First-principles data

Ga2CrS4 (P-1) by r2SCAN+rVV10 (remark: may be too low, without LO-TO splitting) → phonon cutoff frequency 415 cm⁻¹
AlSiTe3 (P-31m) by r2SCAN and r2SCAN+rVV10 → ε∞ 9.50, ionic dielectric constant 3.79, refractive index 3.08, optical birefringence 0.819, optical reflectivity at photon energies below Eg 0.260, electronic polarizability 25.7 Å³ per formula unit
CdS (P63mc), conduction electrons by r2SCAN with spin–orbit coupling → thermoelectric power (TEP) at 600 K with doping of 1e+18 per cubic centimetre -353 uV/K, thermoelectric power (TEP) at 600 K with doping of 1e+19 per cubic centimetre -169 uV/K, thermoelectric power (TEP) at 600 K with doping of 1e+20 per cubic centimetre -56 uV/K
stannite Cu2CdGeS4, holes by r2SCAN with spin–orbit coupling (remark: The undoped crystal's own electrons and holes change the coefficient by 10 μV/K or more up to 10¹⁹ per cm³ at 900 K, and the second set's often at heavier doping and lower temperature too. Those values hang on the gap, and on giving electrons and holes the same relaxation time. r2SCAN usually makes a gap too narrow. HSE06 gives these bands a gap of 1.60 eV) → thermoelectric power (TEP) at 600 K with doping of 1e+18 per cubic centimetre 704 uV/K, thermoelectric power (TEP) at 600 K with doping of 1e+19 per cubic centimetre 512 uV/K, thermoelectric power (TEP) at 600 K with doping of 1e+20 per cubic centimetre 317 uV/K, thermoelectric power (TEP) at 600 K with doping of 1e+21 per cubic centimetre 142 uV/K
AgMgNiF6 (C2/c) by r2SCAN+U and PBEsol+U → ε∞ 3.38, ionic dielectric constant 3.17, refractive index 1.84, optical birefringence 0.200, optical reflectivity at photon energies below Eg 0.087, electronic polarizability 11.7 Å³ per formula unit
Hf2Pt9In (P4/mmm), Pt 4f core level, reference: platinum, in space group 225 by DFT (r2SCAN) → Fermi-referenced EB 71.53 eV, ΔBE 0.46 eV, initial-state core-level shift -0.03 eV, screening contribution to ΔEB 0.49 eV
Ag2Al2Se3S (C2), at 300 kelvin by DFT (r2SCAN) → lattice thermal conductivity κL in the a direction 0.71 W/m-K, κL along b 0.70 W/m-K, κph ∥ c 0.63 W/m-K
KPrSiS4 (P21) by r2SCAN+rVV10 (remark: without LO-TO splitting) → highest Γ-point phonon frequency 567 cm⁻¹
Hg5O4Br2 (Ibam) by DFT (r2SCAN) → strongest infrared line wavenumber 571 cm⁻¹, highest infrared intensity among the vibrational modes 1006 km/mol, sum of IR intensities 3865 km/mol, highest polar longitudinal optical phonon frequency 607 cm⁻¹
Ba6Y2PtRu3O18 (P3m1) by r2SCAN and HSE06 → strongest infrared line wavenumber 608 cm⁻¹, highest infrared intensity among the vibrational modes 5722 km/mol, sum of IR intensities 30648 km/mol, highest polar longitudinal optical phonon frequency 800 cm⁻¹
MnNbF6 (Fm-3m) by hybrid DFT (HSE06) → ε∞ 2.10, refractive index 1.45, optical birefringence 0.000, optical reflectivity at photon energies below Eg 0.034, electronic polarizability 8.80 Å³ per formula unit
CsTmS2 (R-3m), at 600 kelvin by r2SCAN+rVV10 → cubic anharmonicity of the forces at classical thermal amplitudes as a percentage of the harmonic term 28, 4ph percentage of the scattering rate of heat-carrying modes 21, 100 × κC/(κP + κC) 5